When NbSi2 (P6222) is measured, the linear thermal expansion coefficient is 11.7 10⁻⁶/K (273 to 1473 K).
Task: estimate the r²SCAN result for hexagonal NbSi2.
Answer: share of the positive part of the expansion at 300 K that modes with a negative Grüneisen parameter cancel, by r2SCAN 0.00 % and mean linear thermal expansion at 300 K in the full quasi-harmonic approximation by r2SCAN 7.4 10⁻⁶/K

Q: What does HSE give for tetragonal VSbO4 (#141)?
A: The theoretical band gap is 2.3 eV.

Task: estimate the r²SCAN result for Ta3W2B12 (R-3m).
Answer: volume 9 Å³ per atom

Q: What does r²SCAN give for the (10-10) surface of trigonal CuZnS2 (#156)?
A: The surface energy is 0.5 J/m².

Q: What does phonons alone in r2SCAN, at 300 K give for orthorhombic LiCo3Ni4Si14 (#71) (spin-orbit: if heavy)?
A: The phonon-limited resistivity at 300 K in r2SCAN, with any correction for spin-orbit coupling is 7.44 μΩ cm and the mean free path of electrons at 300 K is 32.3 nm.

Q: What does HSE give for orthorhombic SnGeSi2 (#33)?
A: The lattice thermal conductivity in its best direction at 300 K by the Boltzmann equation in HSE06 is 28.87 W/(m K) and the rise in the lattice thermal conductivity in HSE06 at 300 K with one isotope of each element is 9.5 %.

Task: estimate the r2SCAN+rVV10 result for trigonal CsPbSb (#156).
Answer: bulk modulus 22 GPa

Q: What does HSE give for orthorhombic Zr3SnO8 (#47)?
A: The net moment is 0.0 μB per atom.

Q: What does r2SCAN+rVV10 give for the (101) surface of PSe (P21/c)?
A: The surface energy is 0.1 J/m².

Q: What does Boltzmann equation in r2SCAN+U give for monoclinic NiPtO3 (#12)?
A: The share of the lattice thermal conductivity that is tunnelling between modes at 300 K by the Boltzmann equation in r2SCAN+U is 1.56 % and the mean width of the phonons, as a share of their frequency, at 300 K by the Boltzmann equation in r2SCAN+U is 1.32 %.

Q: What does r2SCAN+rVV10 give for the (211) surface of tetragonal Bi2Sb (#139)?
A: The work function is 4.2 eV.

Task: estimate the r2SCAN+U result for FeTi6SbO16 (P2).
Answer: density 4.79 g/cm³ and energy above competing phases 8 meV/atom

Q: What does rev-vdW-DF2 give for trigonal CaWON2 (#145)?
A: The density is 7.33 g/cm³ and the energy above competing phases is 8 meV/atom.

Q: What does r2SCAN+DMFT at 600 K with no U on the anions give for orthorhombic YSnRuO6 (#33) (double counting: following, bands: r2scan, kelvin: 600, wavelength: 633) (remark: as a metal, which may be false)?
A: The gap of the paramagnet in DMFT's optics is 0.0 eV, the reflectance at 633 nm by DMFT is 23 %, the absorption coefficient at 633 nm by DMFT is 7.8 per μm, the weight of the conductivity under 0.5 eV by DMFT, as a share of the bands' is 11 %, the solar absorptance of a metal's flat surface by DMFT is 78 % and the daylight transmittance of a metal's 10 nm film by DMFT is 63 %.

Q: What does HSE give for Ag2CuSbS4 (I-42m)?
A: The energy of formation is -0.2 eV per atom.

Task: estimate the r2SCAN with the coupling to phonons result for perovskite Sc3AlN.
Answer: Sommerfeld coefficient γ in r2SCAN, with any correction for spin-orbit coupling 6.93 mJ/(mol K²)

Q: What does r²SCAN give for Cs2PbGe (I41/a)?
A: The volume is 44 Å³ per atom.

Task: estimate the HSE result for trigonal ZrGe2O6 (#162).
Answer: theoretical band gap 5.3 eV

Q: What does r²SCAN give for the (10-1) surface of monoclinic LaLu(BO3)2 (#11)?
A: The surface energy is 0.8 J/m².

Q: What does r2SCAN, for the best-conducting or the mean polarisation give for trigonal Y3N2S (#164)?
A: The energy of the lowest plasmon for the best-conducting or the mean polarisation is 1.86 eV.

Task: estimate the HSE result for rhombohedral MgBeNF (#166).
Answer: theoretical least direct gap 5.34 eV

Task: estimate the r2SCAN+rVV10 result for ScGe2SbTe6 (R3) (temperature: 300).
Answer: lattice thermal conductivity along c at 300 K by the Boltzmann equation in r2SCAN 1.02 W/(m K)

Q: What does r2SCAN+U give for Sr2Pb2CePrCu3O10 (Cm) (remark: 4f moments left out)?
A: The net moment is 0.0 μB per atom.

Q: What does r2SCAN+rVV10, from the Fermi surface give for monoclinic PtSe4 (#14)?
A: The mean plasma frequency is 1.61 eV.

Q: What does r2SCAN+U give for triclinic La4Ni2HfTiO12 (#2)?
A: The net moment is 0.0 μB per atom.

Q: What does AMSET (on r2SCAN's bands) give for tetragonal Sr2SnO4 (#138) (wavelength: 193, thickness: 2000, diameter: 80, bias: 5, gap: HSE06, bands: semilocal)?
A: The mobility of electrons in the photodiode is 55.9 cm²/(V s) and the mobility of holes in the photodiode is 1.3 cm²/(V s).

Task: estimate the r²SCAN result for the (110) surface of orthorhombic Na2Li2B2O5 (#63).
Answer: surface energy 0.6 J/m²

Q: What does r²SCAN give for the (010) surface of monoclinic AlTaO4 (#13)?
A: The surface energy is 1.2 J/m².

Task: estimate the Boltzmann equation in PET-MAD, on a structure that the potential relaxed and DFT didn't result for hexagonal LiNbTeSe (#186) (temperature: 300).
Answer: mean lattice thermal conductivity at 300 K by the Boltzmann equation in a learned potential 6.85 W/(m K), lattice thermal conductivity in its best direction at 300 K by the Boltzmann equation in a learned potential 9.14 W/(m K), lattice thermal conductivity in its worst direction at 300 K by the Boltzmann equation in a learned potential 2.25 W/(m K), ratio of the best direction's lattice thermal conductivity to the worst's at 300 K by the Boltzmann equation in a learned potential 4.06, mean lattice thermal conductivity with one isotope of each element at 300 K by the Boltzmann equation in a learned potential 7.21 W/(m K) and mean width of the phonons, as a share of their frequency, at 300 K by the Boltzmann equation in a learned potential 1.83 %

Q: What does r²SCAN give for Fe2Ir3Sn (P-3m1)?
A: The net moment is 0.0 μB per atom.

Task: estimate the r²SCAN result for rhombohedral ScHf2ZrC4 (#166).
Answer: shear modulus 151 GPa and Young's modulus 368 GPa

When SnSe (Pnma) is measured, the density is 6.13 g/cm³ and the cohesive energy is 619 kJ/mol (heats of formation).
Q: What does r2SCAN+rVV10 give for SnSe (R-3m)?
A: The density is 5.71 g/cm³, the energy above competing phases is 58 meV/atom and the cohesive energy is 3.50 eV/atom.